Computed values

DFT-PBEsol gives ordered Cs$_{0.25}$Na$_{0.75}$F (space group Pm$\bar{3}$m) (remark: doubtful: the cell and its end members may not have kept one structure) an energy of mixing from CsF and NaF in the Fm-3m structure of 240.0 meV/atom.